We ran r2SCAN on MgMoN₂ (magnesium molybdenum nitride) (No. 194) and found that its elastic constant C11 is 573 GPa, its elastic constant C12 is 167 GPa, its elastic constant C13 is 87.4 GPa, its elastic constant C33 is 554 GPa and its elastic constant C44 is 181 GPa. When RhSnF₆ (rhodium tin fluoride) (No. 2) is calculated with r2SCAN, the elastic constant C24 is -12.7 GPa, the elastic constant C25 is 9.1 GPa, the elastic constant C26 is -3.0 GPa, the elastic constant C34 is 10.0 GPa, the elastic constant C35 is -6.7 GPa and the elastic constant C36 is -4.1 GPa. We ran r2SCAN on HfTaFe2 (Fm-3m) and found that its elastic constant C11 is 326 GPa, its elastic constant C12 is 114 GPa and its elastic constant C44 is 58.6 GPa. When ScMnGe₂ (scandium manganese germanide) (No. 55) is calculated with r2SCAN, the elastic constant C11 is 168 GPa, the elastic constant C12 is 17.9 GPa, the elastic constant C13 is 57.2 GPa, the elastic constant C22 is 143 GPa, the elastic constant C23 is 53.6 GPa and the elastic constant C33 is 222 GPa. We ran r2SCAN on Ba3SrSb2O9 (P-3m1) and found that its elastic constant C11 is 208 GPa, its elastic constant C12 is 71.6 GPa, its elastic constant C13 is 76.6 GPa, its elastic constant C33 is 168 GPa, its elastic constant C44 is 77.1 GPa and its elastic constant C14 is -12.3 GPa. When Sr₂Ir₄Sn₃Sb (strontium iridium tin antimonide) (No. 115) is calculated with r2SCAN, the elastic constant C11 is 162 GPa, the elastic constant C12 is 85.0 GPa, the elastic constant C13 is 97.8 GPa, the elastic constant C33 is 169 GPa, the elastic constant C44 is 37.0 GPa and the elastic constant C66 is 38.6 GPa. When CaRhIrSi₂ (calcium rhodium iridium silicide) (No. 119) is calculated with r2SCAN, the elastic constant C11 is 282 GPa, the elastic constant C12 is 114 GPa, the elastic constant C13 is 73.6 GPa, the elastic constant C33 is 211 GPa, the elastic constant C44 is 83.5 GPa and the elastic constant C66 is 134 GPa. When SrBi₂O₄ (strontium bismuth oxide) (No. 12) is calculated with r²SCAN+rVV10, the elastic constant C44 is 32.0 GPa, the elastic constant C55 is 17.1 GPa, the elastic constant C66 is 12.6 GPa, the elastic constant C15 is 5.2 GPa, the elastic constant C25 is 2.9 GPa and the elastic constant C35 is 10.1 GPa. When BaMgNiF₆ (barium magnesium nickel fluoride) (No. 163) is calculated with r²SCAN+U, the elastic constant C11 is 108 GPa, the elastic constant C12 is 56.5 GPa, the elastic constant C13 is 52.0 GPa, the elastic constant C33 is 89.9 GPa, the elastic constant C44 is 34.1 GPa and the elastic constant C15 is 14.3 GPa. When the Ca-Ni-Rh compound Ca₂Ni₃Rh (No. 166) is calculated with r2SCAN, the elastic constant C11 is 174 GPa, the elastic constant C12 is 72.7 GPa, the elastic constant C13 is 78.2 GPa, the elastic constant C33 is 192 GPa, the elastic constant C44 is 50.5 GPa and the elastic constant C14 is 10.6 GPa. When BiInO2 (R-3m) is calculated with r2SCAN, the elastic constant C11 is 197 GPa, the elastic constant C12 is 89.7 GPa, the elastic constant C13 is 65.3 GPa, the elastic constant C33 is 297 GPa, the elastic constant C44 is 20.1 GPa and the elastic constant C14 is -0.6 GPa. We ran r2SCAN on BeSiAsP (No. 9) and found that its elastic constant C46 is -1.0 GPa. We ran r²SCAN+rVV10 on InGa₂Sb₃ (indium gallium antimonide) (No. 9) and found that its elastic constant C44 is 26.7 GPa, its elastic constant C55 is 26.3 GPa, its elastic constant C66 is 32.4 GPa, its elastic constant C15 is 8.5 GPa, its elastic constant C25 is -8.2 GPa and its elastic constant C35 is 0.1 GPa. We ran r2SCAN on Ca₂Pd₃P (calcium palladium phosphide) (No. 166) and found that its elastic constant C11 is 167 GPa, its elastic constant C12 is 71.9 GPa, its elastic constant C13 is 68.3 GPa, its elastic constant C33 is 164 GPa, its elastic constant C44 is 19.4 GPa and its elastic constant C14 is -0.9 GPa. We ran r2SCAN on the Ca-Ni-Ga compound Ca₃Ni₂Ga₄ (No. 12) and found that its elastic constant C11 is 104 GPa, its elastic constant C12 is 35.7 GPa, its elastic constant C13 is 29.9 GPa, its elastic constant C22 is 145 GPa, its elastic constant C23 is 42.8 GPa and its elastic constant C33 is 107 GPa. When C₆H₁₈Cl₂MnN₁₈O₄ (No. 143) is calculated with r²SCAN+rVV10, the elastic constant C15 is 0.2 GPa.